Computed values

Crystal & Symmetry & Case & Functional & Remark & N↑ − N↓ in the atom's Voronoi cell [electrons] \\
\hline
diamond cubic Si & - & interstitial C atom adjacent to a Sn substitutional, charge +1, spin 1/2, about Cs symmetry, nucleus: C with 3 Si at 1.78 to 1.83 Å, part of the defect and with the most spin & r2SCAN on HSE06 geometries & sensitive to the k-mesh & 0.521 \\
monoclinic HfO$_{2}$ & - & Ru substitutional on Hf, charge -3, spin 1/2, about C1 symmetry, nucleus: Ru with 4 O at 2.02 to 2.13 Å and 1 Hf at 2.67 Å, part of the defect and with the most spin & r2SCAN on HSE06 geometries & this charge is never the stable one & 0.933 \\
4H-SiC & - & interstitial Ta atom, 4H polytype, charge 0, spin 1/2, about C3v symmetry, nucleus: C with 4 Si at 1.87 to 1.89 Å, 5.03 Å from the atom with the most spin, mean of 3 alike & r2SCAN on HSE06 geometries & - & 0.006 \\
α-quartz SiO$_{2}$ & No. 154 & N substitutional on O adjacent to a Mg substitutional on Si, charge -1, spin 1, about C1 symmetry, nucleus: Si with 3 O at 1.60 Å and 1 N at 1.76 Å, 1.76 Å from the atom with the most spin & DD-PBE0 on HSE06 geometries & - & 0.020 \\
beta-Si$_{3}$N$_{4}$ & No. 176 & Mg substitutional on Si, charge -1, spin 1/2, about Cs symmetry, nucleus: Si with 4 N at 1.73 Å, 4.17 Å from the atom with the most spin, mean of 2 alike & HSE06 & - & 0.000 \\
Si$_{2}$N$_{2}$O & No. 36 & Si vacancy adjacent to an O-on-N antisite, charge 0, spin 1/2, about C1 symmetry, nucleus: Si with 2 O at 1.66 to 1.78 Å and 3 N at 1.81 to 1.94 Å, part of the defect, 1.93 Å from the atom with the most spin & r2SCAN on HSE06 geometries & - & -0.003 \\
rutile TiO$_{2}$ & No. 136 & Cu substitutional on Ti, charge 0, spin 3/2, about C1 symmetry, nucleus: Ti with 6 O at 1.81 to 2.14 Å, 3.06 Å from the atom with the most spin & PBEsol on HSE06 geometries & a lower, rearranged state exists & -0.014 \\